Calculated properties

1. adsorbed CH3C(CH2)OH on Ni/Si-terminated NiSi(111): rev-vdW-DF2 (remark: this method missed its lab check on binding energies) harmonic ΔG_ads at 200 °C, 10 Pa -0.33 eV, harmonic ΔG_ads at 300 °C, 10 Pa -0.04 eV, harmonic ΔG_ads at 400 °C, 10 Pa 0.25 eV
2. a 6-atom Ru cluster on α-cristobalite SiO2(101) with 4.9 single silanols per nm²: r2SCAN+rVV10 (remark: this method missed its lab check; reactions weren't searched for, so a lower one may exist) relative energy of the surface-bond-cleaving geometry versus the lowest-lying intact geometry -1.06 eV
3. amorphous In-Ga oxide (In:Ga = 3:1), O atom (neighbours Ga at 1.86 Å (which has 4 O), In at 2.07 Å (5 O), In at 2.08 Å (5 O); 3.33 Å from the defect) at an O vacancy holding one H (charge +1; as H on metal; the missing O was bonded to 3 In and 1 Ga; nearest metals In at 2.1 Å, In at 2.4 Å, In at 2.5 Å, Ga at 3.2 Å and Ga at 3.4 Å): HSE06 on r2SCAN geometries (remark: such values missed their lab check; a learned potential made the glass; includes a lasting rearrangement of the glass) ¹⁷O C_Q 3.92 MHz, electric field gradient asymmetry parameter 0.51
4. NiAl [Pm-3m], Sn on Al's site, rich limits set by the pure elements or spontaneous vacancies, ignoring other compounds: optB86b-vdW on r2SCAN geometries (remark: not checked against measurements) defect formation energy of dissolved Sn, Ni-rich chemical potentials, bulk Sn reference 0.26 eV, defect formation energy of dissolved Sn, Al-rich chemical potentials, bulk Sn reference 1.32 eV
5. benzotriazole adsorbed on bare Cu2O(111), coverage 0.81 per nm², intact: r2SCAN+rVV10 shortest bond from adsorbate N to surface Cu 1.85 Å, shortest N-H···O hydrogen bond length, from adsorbate H to acceptor O 1.68 Å, largest Δr(N–H) upon adsorption 0.042 Å, largest Δr(C–N) upon adsorption -0.011 Å, largest N-N bond length change upon adsorption 0.010 Å
6. low-density amorphous InGaZnO4 (5.53 g/cm³), Zn atom (neighbours O at 1.87, 1.91 and 1.92 Å; H at 1.76 Å; nearest metal Zn at 2.81 Å; 1.76 Å from the defect) at interstitial H (charge 0; as H on metal; nearest metals Zn at 1.7 Å, Zn at 1.8 Å, Ga at 2.6 Å, Ga at 3.3 Å and Zn at 3.3 Å): HSE06 on r2SCAN geometries (remark: a learned potential made the glass; the isotropic part lacks core polarization; this form is never the stable one in HSE06) ⁶⁷Zn isotropic hf coupling -40.8 MHz, smallest-magnitude principal value of the ⁶⁷Zn hyperfine tensor -27.1 MHz, ⁶⁷Zn hyperfine tensor eigenvalue of second-largest magnitude -42.3 MHz, principal ⁶⁷Zn HFCC (largest in magnitude) -53.1 MHz
7. wurtzite Zn0.67Mg0.33O with Ce on 4.17% of the cation sites and compensating vacancies on 4.17% of the cation sites, stress-free, one quasi-random Zn28Mg16Ce2O48 cell, single domain: PBEsol (remark: not checked against measurements) C11 163 GPa, C12 99 GPa, C13 87 GPa, C33 131 GPa, C44 39 GPa
8. RuAl [Pm-3m, No. 221], bound H–vacancy pair, with the vacancy on the Al site,, H next to 1 Ru and 1 Al, one Ru atom moved from its own site to a site of Al: r2SCAN ħω_min of the three H normal modes (frozen host) 77 meV, second-lowest of the three local vibrational mode energies of H (host atoms fixed) 78 meV, energy of the highest of the three local vibrational modes of H in a frozen host lattice 225 meV
9. clean Ru(0001) surface, (cyclopentadienyl)tris(dimethylamido)hafnium adsorbed on a full inhibitor layer of isopropanol (bound by iPrOH → C3H7O* + ½ H2; 3.8 per nm²), 1.57 nm² cell, gas at 10 Pa: transition-state theory on r2SCAN+rVV10 (remark: not checked against measurements; with estimated vibrations) log10 θ_mol,eq (fractional, non-reactive) at 250 °C -9.7
10. SiH2CH2CHCH2* dissociation to CH2CHCH2* + SiH2* on CoSi2(111)-Si: optB88-vdW//rev-vdW-DF2 (remark: the same calculation in rev-vdW-DF2 missed its lab check) transition-state energy relative to the adsorbed reactant 0.25 eV
11. otherwise clean 2×1-reconstructed Si(001) under an in-plane strain of −3.0%, reaction SiH3* → SiH2* + H* (decomposition of an adsorbed fragment; the group's H moves to a surface Si atom that is three or more bonds from its site, and its Si atom bonds to a surface Si atom that is two bonds from its site) at the two atoms of one dimer (Si-SiH3 and Si-H), 2.22 nm² cell: rev-vdW-DF2//r2SCAN+rVV10 (remark: not checked against measurements) best-site reaction energy to the product, among the sites sampled -0.81 eV
12. vacancy-compensated Sr-doped Pca2₁ Hf0.5Zr0.5O2, Sr on 6.25% of cation sites and vacancies on 3.12% of O sites, (001) film at -2% biaxial strain, one quasi-random Hf15Zr15Sr2O62 cell, single domain, axis 1 the long one and 3 along the polarization as counted from fluorite: r2SCAN (remark: not checked against measurements; functionals disagree widely) d33,f along the film normal -2.15 pm/V
13. h-BN [P63/mmc], interstitial Ag: HSE06 closest silver–nitrogen distance, charge state +1 2.17 Å, closest silver–boron distance, charge state 0 2.18 Å, closest silver–boron distance, charge state -1 2.25 Å
14. Hf0.5Zr0.5O2/SiO2 on Si(001), O atom (bonded to 2 Si at 1.64 to 1.65 Å with an angle of 167°; 2.6 Å into the amorphous SiO2 from the Si/SiO2 interface at the channel's lower face) in a stack: HSE06 ΔSCF (remark: atoms' shifts narrowly missed their lab check; one small model of the interface) O 1s binding energy shift with respect to the average peak position within the amorphous SiO2 on the upper surface of the channel 0.18 eV
15. (100) crystal plane of beta-phase ZrF4, as a surface, reaction Zr* + 4 F* + 3 SiCl4(g) → Zr vacancy + ZrFCl3(g) + 3 SiFCl3(g) at a top Zr atom (originally bonded to 6 F), 1.54 nm² cell: rev-vdW-DF2//r2SCAN+rVV10 (remark: r2SCAN+rVV10 missed its lab check on which materials etch) total reaction energy per atom removed 1.80 eV
16. anatase cell of 8 TiO2 units with 1 of its titanium atoms replaced by tin, (101) film at +2% biaxial strain, space group Cm, the ideal anatase cell's axes: LDA (remark: not checked against measurements) lattice parameter a 3.714 Å, length of lattice vector b 3.833 Å, length of lattice vector c 9.799 Å, cell volume per formula unit 34.86 Å^3, maximum lattice angle deviation from 90° 1.7 degrees
17. the gas-phase dissociation SnH2(OMe)⁺ → SnH2⁺ (as loosely held pieces) + OCH3: ωB97M-V//ωB97X-D3(BJ) (remark: not checked against measurements) dissociation energy at 0 K 2.53 eV
18. amorphous indium gallium zinc oxide with an atomic ratio of In:Ga:Zn = 4:2:3, O atom (bonded to 1 In and 2 Ga at 1.84 to 2.13 Å), defect-free, quenched sample 6: HSE06 on r2SCAN geometries (remark: such values missed their lab check; a learned potential made the glass) ¹⁷O C_Q 6.09 MHz
19. O vacancy near the interface of nitrided SiO2 on Si(001), 1.1 Å into the Si from interface 1, total charge 0, reaction: Si-Si + H2 → Si-H + H-Si: r2SCAN+rVV10 + transition-state theory with a kT/h prefactor (remark: one path at one site in one model; not checked against measurements) log10(k_f/s⁻¹) with zero-point energy correction at 125 °C -8.9, log10(k_f/s⁻¹) with zero-point energy correction at 400 °C 0.2, log10 of the backward rate constant in s⁻¹, including ZPE correction, at 125 °C -5.5, log10 of the backward rate constant in s⁻¹, including ZPE correction, at 400 °C 2.3
20. Al [Fm-3m, No. 225], in compression along [111], other stresses relaxed: r2SCAN (remark: not checked against measurements; approximate; only a few wavevectors were tested) ideal strength (true stress, limited by phonon instability) 19.1 GPa, critical engineering compressive strain ε_c for the first lattice instability 13.6 %
21. amorphous indium gallium zinc oxide with an atomic ratio of In:Ga:Zn = 1:1:2, O atom (bonded to 1 In, 1 Ga and 2 Zn at 1.92 to 2.19 Å), defect-free, quenched sample 1: r2SCAN with semicore states (remark: such values missed their lab check; a learned potential made the glass) ¹⁷O C_Q 2.39 MHz
22. the gas-phase reaction Y(tBu)3 → Y(tBu)2 + tBu: PBE0-D3(BJ) Y-C bond length to the leaving ligand in the reactant 2.335 Å, total WMBO to the leaving ligand 0.68, relaxed force constant of the dissociating bond 146 N/m, net Bader charge on the leaving group in the reactant -0.64 e, electronic dissociation energy with fragments kept at their geometries in the reactant 274 kJ/mol
23. C dangling bond with three Si neighbors and an added F atom near the polar 4H-SiC/SiO2 interface, 1.0 Å into the 4H-SiC from interface 2, the C face, (000-1), of 4H-SiC against SiO2: HISS (remark: one site in one model; shallow levels aren't counted; a lower structure may be missing) stable charge state q for all Fermi levels in the 4H-SiC gap 0.00 e
24. clean Mo(110) surface, reaction MoO2Cl2 → MoO2Cl* + Cl* at a full inhibitor layer of N,N-dimethylaniline (bound by PhNMe2 → C8H10N* + ½ H2; 2.0 per nm²), 1.54 nm² cell, gas at 10 Pa: transition-state theory on rev-vdW-DF2//r2SCAN+rVV10 (remark: not checked against measurements; a higher saddle may lie on the way; from a constrained structure, not a true saddle; with estimated vibrations) decadic logarithm of the rate coefficient in s⁻¹ for reaction out of the adsorbed state at 400 °C 4.8